Simulation summary

sodium iodide (NaI) in P63/mmc / r²SCAN / shear modulus of elasticity: 3 GPa / E: 8 GPa [lab value: NaI (Fm-3m): shear modulus = 8.4 GPa; NaI (NaCl structure, Fm-3m): Young's modulus = 21.85 GPa (polycrystal, 298 K, Voigt-Reuss-Hill average of single-crystal constants, from single-crystal elastic constants)]
K4Ba3Bi7O21 in P4/mmm / r²SCAN+rVV10 / shear modulus of elasticity: 77 GPa / E: 191 GPa
Ti2B2C in P63/mmc / GGA-PBEsol / shear modulus of elasticity: 237 GPa / E: 546 GPa
Cd3Ga2Si2P4S4 in P-4 / r²SCAN / shear modulus of elasticity: 31 GPa / E: 77 GPa